compound	method	remark	intrinsic activation energy of the surface step, from the adsorbed reactant [eV]	ETS relative to the gas-phase reactant [eV]
the reaction CH3OH* → CH3* + OH* on Ru(0001)	optB88-vdW//rev-vdW-DF2	the same calculation in rev-vdW-DF2 missed its lab check	1.67	0.88